DFT results

Calculations on the reaction Ni(dmap)* → Ni* + dmap* on Ni/Si-terminated NiSi(111) (dmap: 1-dimethylamino-2-propoxide) with rev-vdW-DF2 yield a Ni-N distance in the transition state (breaking bond) of 2.90 Å, a magnitude of the transition state's imaginary frequency (rigid slab) of 60 cm-1, a net Bader charge on the adsorbate in the transition state of -1.06 e and a zero-point correction to the forward barrier of -0.04 eV.